Calculated properties

Crystal & Symmetry & System & Theory & Electron affinity [eV] \\
\hline
2H-aluminium phosphide & - & (11-20) slab, 11.6 Å thick film & PBEsol & 4.0 \\
In2GaAs3 & P3m1, #156 & (11-20) slab, 8.4 Å thick film & HSE06 & 3.7 \\